Computed values

[PET-OMat-S (machine-learned potential)] GaTlIn2Te4 (space group I222): volume = 33.1 Å³ per atom
[rev-vdW-DF2] Ge3Ga2Te6 (space group R3m), -2% (0001) biaxial strain: density of states within about 0.4 eV of the Fermi energy = 0.304 states/eV per atom, elastic strain energy = 5.795 meV atom⁻¹, average in-plane stress (tensile positive) = -1.744 GPa
[GGA-PBE] AlAu2Mg (space group P63/mmc), -3% [0001] uniaxial strain: volume = 18.1 Å³ per atom
[GGA-PBE] V2Nb2CN3 (space group Cm): density of states within about 0.2 eV of the Fermi energy = 0.466 states/eV per atom